In experiments on unstrained GaAs (zincblende, F-43m), the hole mass is 0.48 m_e (298 K). mBJ predicts that the gallium arsenide GaAs (+2.25% shear strain between [110] and [001]) has a hole eff. mass (directional harmonic avg.) of 0.183 m_e.